Calculated properties

## La5 Mg4 Sr1 (space group P4/mmm), substitutional zirconium on the lanthanum site (8-fold site), 1 out of 20
r2SCAN meta-GGA results
remark: doubtful
substitution energy E_sub: 0.82 eV

## SnSbAs2 (space group R3m), Pb substituting for Sb, 1 in 7
MACE-MPA-0 (machine-learned potential) results
remark: doubtful: it includes the strain energy of another functional's geometry
substitution energy E_sub: 0.09 eV

## As1 Ni5 Ti1 (space group P4/mmm), neutral antisite arsenic on the nickel sublattice (10-fold site), 28 atoms per supercell, pure elements as reference
GGA-PBEsol results
ΔEf: 1.42 eV

## Pb3 S2 Se1 (space group Cm), substitutional phosphorus on the selenium site (site 2 of 2), 1 out of 6
HSE06 hybrid DFT results
calculated largest energy gap near the Fermi level: 0.690 eV
calculated gap between the highest occupied and lowest unoccupied levels: 0.000 eV

## Ni5Cu (space group P-6m2), (11-20) surface, 7.4 Å film
GAM results
remark: doubtful: it includes the strain energy of another functional's geometry
surface energy σ: 2.21 J/m^2

## Ba2SeH2 (space group P-3m1), (10-11) surface, 17.3 Å film
DFT-LDA results
conduction band minimum below the vacuum level: 1.25 eV

## La3 Pd1 Zn1 (space group C2/m), (100) face, film thickness 8.2 Å
HSE06 hybrid DFT results
calculated band gap Eg: 0.00 eV

## cubic perovskite SrTiO3, substitutional gold on the titanium site, 12.5% Au-doped
r2SCAN meta-GGA results
remark: doubtful: the cell's symmetry or starting geometry may have kept it from a lower structure
⟨d⟩ from the doped site to its 6 NNs: 2.030 Å

## Au1 Ba1 In2 Si1 (space group I4mm)
mBEEF results
DOS within ~0.2 eV of EF: 0.315 states/eV per atom

## Br5 Cu1 Li4 (space group R3m), substitutional tellurium on the bromine site (site 3 of 5), 1 out of 15
HSE06 hybrid DFT results
calculated largest energy gap near the Fermi level: 3.161 eV
calculated gap between the highest occupied and lowest unoccupied levels: 0.000 eV

## Bi1 La6 Sb3 Te2 (space group P-1)
r2SCAN+SOC results
DOS within ~0.4 eV of EF: 0.383 states/eV per atom

## Ag1 Zn4 (space group I4/m), (110) face, film thickness 13.0 Å
HSE06 hybrid DFT results
calculated band gap Eg: 0.00 eV

## Li1 S1 Sb1 (space group P2_1/m), (010) face, film thickness 10.9 Å
HSEsol results
electron work function: 4.35 eV

## Al1 Co1 Pu1 (space group P-62m), substitutional indium on the aluminum site, 16.7% In-doped
rVV10 results
remark: doubtful
DOS within ~0.4 eV of EF: 2.007 states/eV per atom
spin polarization near the Fermi level: 64.36 %
net μ_spin per cell: 26.92 μB
maximum local spin moment: 4.869 μB

## In1 Sn1 Zr1 (space group Cmcm)
GGA-PBEsol results
DOS within ~0.4 eV of EF: 0.482 states/eV per atom

## Fr1 Hg1 Li1 Se2 (space group I-4m2), (100) face, film thickness 8.8 Å
GGA-PBEsol results
mean nearest-neighbour (NN) spacing: 2.767 Å
separation of the film's two opposite outermost atomic planes: 8.715 Å
min. internuclear distance: 2.425 Å